DFT results

* Pt3Al5 [C2/m]: EAM (force field) (remark: doubtful: it relaxed to a cell whose proportions differ from the given one's by over 8%) wavenumber of the lowest-lying optical phonon at the Brillouin zone centre (negative if imaginary) 59.19 cm^-1